Calculated properties

Compound	Theory	Remark	Result
P-4m2 Ga2AsP(001) [zincblende (100)] on C2/c Y2MoO6(100)	r2SCAN+rVV10 with HSE06 band edges	-	barrier height for holes going from Ga2AsP to Y2MoO6 2.68 eV; barrier height for electrons going from Y2MoO6 to Ga2AsP 1.11 eV
R-3m RbSmSe2(10-14) on Pn-3m Cu2O(110)	r2SCAN+rVV10 with HSE06 band edges	4f levels left out	barrier height for holes going from RbSmSe2 to Cu2O -0.00974 eV; barrier height for electrons going from Cu2O to RbSmSe2 0.550 eV
monoclinic Al2O3(100)/tetragonal ZnGeP2(101)	r2SCAN+rVV10 with HSE06 band edges	-	barrier height for holes going from Al2O3 to ZnGeP2 -2.76 eV; barrier height for electrons going from ZnGeP2 to Al2O3 2.01 eV
cubic GaSb(100)/orthorhombic Sr2In2O5(100)	r2SCAN+rVV10 with HSE06 band edges	-	barrier height for holes going from GaSb to Sr2In2O5 1.34 eV; barrier height for electrons going from Sr2In2O5 to GaSb -0.342 eV
tetragonal SnO(001)/trigonal HfS2(0001)	r2SCAN+rVV10 with HSE06 band edges	-	barrier height for holes going from SnO to HfS2 1.17 eV; barrier height for electrons going from HfS2 to SnO -0.430 eV
hexagonal BeO(10-10)/TiO2(110) (P4_2/mnm), fit 2	r2SCAN+rVV10 with HSE06 band edges	-	barrier height for holes going from BeO to TiO2 0.597 eV; barrier height for electrons going from TiO2 to BeO 6.82 eV
P4/nmm SnO(001) on Fm-3m LiF(100)	r2SCAN+rVV10 with HSE06 band edges	-	barrier height for holes going from SnO to LiF 5.23 eV; barrier height for electrons going from LiF to SnO -6.38 eV
hexagonal MnTe(11-20)/β-CdUO4(010)	r2SCAN+rVV10 with HSE06 band edges	-	barrier height for holes going from MnTe to CdUO4 2.71 eV; barrier height for electrons going from CdUO4 to MnTe 0.276 eV
tetragonal Sr2ZnN2(001)/orthorhombic SrH2(001), fit 2	r2SCAN+rVV10 with HSE06 band edges	-	barrier height for holes going from Sr2ZnN2 to SrH2 1.96 eV; barrier height for electrons going from SrH2 to Sr2ZnN2 -0.632 eV
InSe(0001) (P6_3/mmc)/trigonal SrMg2Bi2(0001)	r2SCAN+rVV10 with HSE06 band edges	-	barrier height for holes going from InSe to SrMg2Bi2 -1.78 eV; barrier height for electrons going from SrMg2Bi2 to InSe -1.22 eV
Fm-3m RbF(100) on Fm-3m NaCl(100)	r2SCAN+rVV10 with HSE06 band edges	-	barrier height for holes going from RbF to NaCl -1.56 eV; barrier height for electrons going from NaCl to RbF -0.501 eV
Pm-3m CsBr(110) on I41/amd HfSiO4(100)	r2SCAN+rVV10 with HSE06 band edges	-	barrier height for holes going from CsBr to HfSiO4 1.12 eV; barrier height for electrons going from HfSiO4 to CsBr -0.607 eV
Fd-3m La2Zr2O7(110) on Pm-3m KTaO3(110)	r2SCAN+rVV10 with HSE06 band edges	-	barrier height for holes going from La2Zr2O7 to KTaO3 0.381 eV; barrier height for electrons going from KTaO3 to La2Zr2O7 2.50 eV
tetragonal LaOF(101)/monoclinic In6S7(101)	r2SCAN+rVV10 with HSE06 band edges	-	barrier height for holes going from LaOF to In6S7 -2.72 eV; barrier height for electrons going from In6S7 to LaOF 2.97 eV
orthorhombic PtF4(010)/hexagonal BeO(0001)A	r2SCAN+rVV10 with HSE06 band edges	-	barrier height for holes going from PtF4 to BeO 2.08 eV; barrier height for electrons going from BeO to PtF4 -4.21 eV
cubic GaN(110)/cubic InAs(110), fit 3	r2SCAN+rVV10 with HSE06 band edges	-	barrier height for holes going from GaN to InAs -1.15 eV; barrier height for electrons going from InAs to GaN 1.56 eV